elementary step HCOOH* → HCO* + OH* over Ru(0001) in the presence of 5.9 preadsorbed CH$_{3}$ species per nm², 1.02 nm² cell / harmonic transition-state theory on optB88-vdW//rev-vdW-DF2 (remark: the same calculation in rev-vdW-DF2 missed its lab check on clean surfaces' barriers; any barrier to entering the layer is left out) / log10 of the reactive sticking coefficient at 300 °C, neglecting site blocking by the layer: 0.0
carbon-depositing step CNH$_{2}$* → NH$_{2}$* + C* on aluminum-terminated Ni$_{2}$Al$_{3}$(10$\bar{1}$1) / rev-vdW-DF2 (remark: this method missed its lab check) / forward activation barrier from the adsorbed reactant: 0.62 eV
α-Al$_{2}$O$_{3}$ in #167, Ga on the Al site neighboring N on the O site, charge +2, spin 1/2, about C1 symmetry, nucleus: Al with 5 O at 1.84 to 1.96 Å and 1 N at 2.10 Å, 2.1 Å from the atom with the most spin / PBEsol on HSE06 geometries / ²⁷Al C$_{Q}$: 4.02 MHz / Voronoi atomic spin population ρ: 0.005 electrons
OH⁻-mediated Si–N bond breaking in the SiF$_{3}$-N(SiH$_{3}$)$_{2}$ cluster model of silicon nitride in water, 2 further explicit waters, etchant at 1 mol/L, associative path / B3LYP-D4/C-PCM (remark: this method missed its lab check; ωB97M-V's Si-N barriers are far below those from measured etch rates) / Gibbs free energy at 25 °C of the upper point relative to the lower point (points taken from the ωB97M-V barrier): 76.6 kJ mol⁻¹
a 4-atom Bi cluster on bare β-Si3N4(0001), unreacted with the surface / r2SCAN+rVV10 (remark: this method missed its lab check; the surface is metastable, as it has a lower form) / energy of the heaped or upright form relative to the flat-lying form: -0.64 eV
ferroelectric LiTaO3 in R3c, Pd on Ta's site / r2SCAN with HSE06 band edges (remark: a charge may not be stable; a further charge may be stable) / lowest stable charge state: -5 e
InP, native P interstitial, charge +1, Cs symmetry / PBEsol at r2SCAN's lattice / ⟨d(P–P)⟩ over 2 P neighbors of the defect P (64-site cell, single k-point): 2.234 Å
Al(CH3CH(CH2)CH3)(hfac) adsorbed on Al/Cu-terminated θ-CuAl2(101), hfac: hexafluoroacetylacetonate / rev-vdW-DF2 / d$_{min}$(Al–Cu), adsorbate Al to surface Cu: 2.41 Å / shortest aluminum-aluminum bond from adsorbate to surface: 2.98 Å / d$_{min}$(O–Al), adsorbate O to surface Al: 1.95 Å / d$_{min}$(C–Al), adsorbate C to surface Al: 2.15 Å / d_Al–C of the adsorbed species: 1.97 Å / d$_{max}$(C-C) within the adsorbate: 1.54 Å
hydroxylated α-cristobalite SiO$_{2}$(101) (single silanols, 4.9 OH/nm²), band of the bend of OH bonded to Si (mixed with the Si-O stretch of OH bonded to Si; motion of the slab's own bonds; the higher in wavenumber of 2 such; 2 modes per cell) at the reacting site before the step O-SiMe3* + Sn(NMe2)4 → O-Sn(NMe2)3* + SiMe3(NMe2) (earlier: SiMe3(NMe2) binds at O-H and loses NMe2 as HNMe2), 1.6 nm² cell / PBEsol (remark: such values missed their lab check in r2SCAN+rVV10) / intensity-weighted mean harmonic frequency: 971 cm⁻¹
the second intermediate in the aqueous cleavage of the Si-O bond of Si(NH2)3-OSiH3 (a cluster model of silicon oxynitride) by HF2⁻ with NH4⁺, 3 further explicit waters, etchant at 1 mol/L, its parts already together, associative path; at this point: adduct / B3LYP-D4/C-PCM / internuclear distance of the scissile Si–O bond to the leaving group: 1.658 Å / interatomic distance between Si and F in the new bond: 1.708 Å / new bond–leaving group bond angle: 93 deg
amorphous In-Ga-O with In:Ga = 1:1, O atom (bonded to 4 In; to 3 In without the defect; 3.73 Å from the defect) at interstitial H (charge -1; as a hydroxyl; nearest metals Ga at 2.4 Å, In at 2.5 Å, In at 2.6 Å, Ga at 2.6 Å and Ga at 2.8 Å) / r2SCAN (remark: not checked against measurements; a learned potential made the glass; it may ionize in a larger cell; metals trap two of the electrons, and in HSE06 such forms are almost never as stable as charge +1; includes a lasting rearrangement of the glass; without the cell's charged background, about 0.2 eV higher per unit of positive charge; with the core hole its sign may differ) / initial-state O 1s core-level binding energy shift relative to the O average in the defect-free film: -0.38 eV / initial-state chemical shift of the O 1s XPS binding energy from the same atom's defect-free value: 0.07 eV
short-circuited Rh(110)/HfO$_{2}$(001)/Rh(110) capacitor with a monoclinic (P21/c) film, 8 cation planes thick, clamped to the polar phase's lattice, twofold axis a along the polar phase's long axis, fcc Rh strained to fit the film, abrupt single-domain model / r2SCAN+rVV10 (remark: the same calculation in HSE06 missed its lab check) / electron injection barrier (average of top and bottom contacts): 1.72 eV / valence band offset to the electrode Fermi level, averaged over both interfaces: 2.90 eV
Au in #225, Au-site Co impurity at the 60° dislocation (b = 1/2⟨110⟩), Burgers vector 1/2⟨110⟩, line along ⟨110⟩, glide plane (111), one defect per 8.7 Å of line / r2SCAN on PBEsol geometries (remark: this method missed its lab check in other metals) / binding energy to the dislocation (positive = attractive): 0.09 eV
amorphous Ga-Zn oxide (Ga:Zn = 1:5), O atom (neighbours Ga at 2.03 Å (which has 5 O), Zn at 2.03 Å (4 O), Zn at 2.07 Å (4 O), Zn at 2.12 Å (4 O)), defect-free, quenched sample 6 / LAK ΔSCF on r2SCAN geometries (remark: not checked against measurements; a learned potential made the glass) / O 1s BE shift vs. mean O BE of the defect-free film: -0.02 eV
clean Rh(111) surface, band of the antisymmetric deformation of CH3 bonded to Al (mixed with the antisymmetric deformation of CH3 bonded to Al and Rh; 2 modes per cell) at the reacting site before the step Cl* + AlMe2* → AlMe2Cl (earlier: AlMe2Cl monomer dissociates at its bond to Cl), 1.0 nm² cell / r2SCAN+rVV10 (remark: such values missed their lab check in r2SCAN+rVV10) / intensity-weighted mean harmonic frequency: 1425 cm⁻¹ / harmonic frequency ω of the deuterated analog (D for H): 1030 cm⁻¹
gas-phase protolysis NbH3Cp2 + HCOOH → NbH2(HCOO)Cp2 + H2 / PBE0-D3(BJ)//ωB97X-D3(BJ) (remark: the same calculation in ωB97M-V missed its lab check on transition metals' reaction enthalpies) / heat of reaction ΔH at 298 K: -34.0 kJ mol⁻¹